Calculated properties

compound	symmetry	system	lab value	theory	remark	result
Zn₃MoO₆	#146	+2% equibiaxial strain in (0001)	-	DFT-PBEsol	without LO-TO splitting	highest phonon wavenumber at q = 0 (without LO–TO splitting) 849 1/cm
Mg₅InZn	#123	-	-	DFT-HSE06	-	calculated E_g 0.0 eV
SrN₃F	#11	-	-	BEEF-vdW	-	average volume per atom 16 Å^3/atom
CaCu₄As₂	#166	-	-	DFT-r2SCAN	without LO-TO splitting	highest phonon wavenumber at q = 0 (without LO–TO splitting) 211 1/cm
ScRhIn₅	#123	-	-	PET-OMAD-S (machine-learned potential)	-	G_VRH 33.73 GPa; Hill-averaged Young's modulus 88.69 GPa; second-order elastic constant C11 129.0 GPa; second-order elastic constant C12 43.41 GPa; second-order elastic constant C13 63.93 GPa; second-order elastic constant C33 117.4 GPa
ZrSc₇Sn₄	#121	-	-	PET-OMat-S (machine-learned potential)	-	second-order elastic constant C44 28.46 GPa; Poisson's ratio (Voigt–Reuss–Hill average) 0.279; longitudinal wave speed c_L in a polycrystal 4.710 km s⁻¹; transverse elastic wave velocity in the polycrystal 2.610 km s⁻¹; Debye temperature Θ_D from the average sound velocity 300.2 K
Cs₂ZnTiTe₄	#121	-	-	DFT-PBEsol	-	bulk modulus K 19 GPa
HfAg	P4/nmm	-	-	DFT-HSE06	-	average volume per atom 20 Å^3/atom
Pd₅Ni	#123	-	-	HISS	doubtful	average volume per atom 15 Å^3/atom
ordered InSb₀.₂₅P₀.₇₅	#215	-	-	DFT-r2SCAN	-	m_e* 0.04 m₀
Sn₂GeS₃Se₃	#156	-	-	r2SCAN+D3(BJ)	-	softest optical mode frequency at q = 0 (negative if unstable) 19.51 1/cm
RbMg₄P₂As	#123	-	-	DFT-PBEsol	-	total (electronic + ionic) dielectric constant 16
Cu2CdHfSe2Te2	Fmm2	-	-	HISS	-	calculated direct band gap 2.054 eV
SnSb₄Te₇	#164	-	-	OFR2	doubtful: the gap is so narrow that the bands may be inverted	m_e* 0.13 m₀
BaSb	#187	-	-	DFT-HSE06	-	calculated E_g 0.6 eV
Ta₃Ni	#123	-	-	rev-vdW-DF2	-	calculated E_g 0.0 eV
TiGe₂O₆	#162	-	-	WC	-	m_e* 1.08 m₀
tellurium dioxide (TeO₂)	#43	+1% equibiaxial strain in (001)	unstrained TeO2 (P41212): optical gap 3.5 eV	rVV10	-	calculated E_g 3.0 eV
ZnInGaSnN₄	#6	-	-	DFT-r2SCAN	-	formation energy -0.2 eV atom⁻¹
Ba₃SrHf₂S₈	#5	-	-	DFT-PBEsol	-	softest optical mode frequency at q = 0 (negative if unstable) 47.03 1/cm; mean clamped-ion dielectric constant 4.981; n_avg (long-wavelength limit, mean over directions) 2.232
MnGaGe	#129	-3.6% equibiaxial strain in (100)	unstrained MnGaGe (Cu2Sb type, P4/nmm): saturation moment per atom 0.553 μB	DFT (LDA)	-	net magnetic moment μ 0.5 μ_B/atom
CsKS	#131	-	-	DFT-PBEsol	-	calculated E_g 1.7 eV
SrAlGaS₂Se₂	#40	-	-	PBEsol+D3(BJ)	doubtful: it includes the strain energy of another functional's geometry	mixing enthalpy with respect to Cccm SrGa₂S₂Se₂ and Cccm SrAl₂S₂Se₂ 0.884 meV atom⁻¹
Ti3Mo3PdAl	R3	-	-	DFT-PBEsol	-	bulk modulus K 190 GPa